Calculated properties

Task: estimate the binary-encounter-Bethe (BEB) theory on G0W0 levels//ωB97X-D3(BJ) result for gaseous IMe (name: 1,3-dimethylimidazol-2-ylidene) (remark: this method missed its lab check).
Answer: σ$_{max}$ (total electron-impact ionization) 17.0 Å²

Task: estimate the binary-encounter-Bethe (BEB) theory on G0W0 levels//ωB97X-D3(BJ) result for gaseous IrF3Cl (name: chlorotrifluoroiridium) (remark: not checked against measurements).
Answer: σ$_{max}$ (total electron-impact ionization) 11.5 Å² and electron energy E$_{max}$ at peak ionization cross section 97 eV

Q: What does binary-encounter-Bethe (BEB) theory on G0W0 levels//ωB97X-D3(BJ) give for gaseous Ru(CO)3(NCMe) (name: (acetonitrile)tricarbonylruthenium) (remark: not checked against measurements)?
A: The σ$_{max}$ (total electron-impact ionization) is 23.3 Å² and the electron energy E$_{max}$ at peak ionization cross section is 81 eV.

Q: What does binary-encounter-Bethe (BEB) theory on G0W0 levels//ωB97X-D3(BJ) give for gaseous Ni(OH)(Me-amd) (name: (N,N'-dimethylacetamidinato)(hydroxo)nickel) (remark: not checked against measurements)?
A: The σ$_{max}$ (total electron-impact ionization) is 20.7 Å² and the electron energy E$_{max}$ at peak ionization cross section is 86 eV.

Q: What does binary-encounter-Bethe (BEB) theory on G0W0 levels//ωB97X-D3(BJ) give for gaseous B(NH2)2 (name: diamidoboron) (remark: this method missed its lab check)?
A: The σ$_{max}$ (total electron-impact ionization) is 7.74 Å².

Task: estimate the binary-encounter-Bethe (BEB) theory on G0W0 levels//ωB97X-D3(BJ) result for gaseous IrHCl (name: chlorohydridoiridium) (remark: not checked against measurements).
Answer: σ$_{max}$ (total electron-impact ionization) 11.4 Å² and electron energy E$_{max}$ at peak ionization cross section 68 eV

Task: estimate the binary-encounter-Bethe (BEB) theory on G0W0 levels//ωB97X-D3(BJ) result for gaseous LaMeCl2 (name: dichloro(methyl)lanthanum) (remark: not checked against measurements).
Answer: σ$_{max}$ (total electron-impact ionization) 16.7 Å² and electron energy E$_{max}$ at peak ionization cross section 65 eV

Task: estimate the binary-encounter-Bethe (BEB) theory on Hartree-Fock orbitals with an ωB97M-V threshold result for gaseous ZnMe(NCO) (name: (isocyanato)(methyl)zinc) (remark: this method missed its lab check).
Answer: σ$_{max}$ (total electron-impact ionization) 9.83 Å²